1. intermetallic VNiPt in Imm2, No. 44: DFT-r2SCAN formation enthalpy -0.45 eV per atom